Formula	Symmetry	Method	Softest optical mode frequency at q = 0 (negative if unstable) [cm^-1]
Mg$_2$Zn$_5$S$_7$	#160	DFT (PBEsol)	32.67
Ba$_3$CaHf$_2$S$_8$	#164	SevenNet-l3i5 (machine-learned potential)	-75.76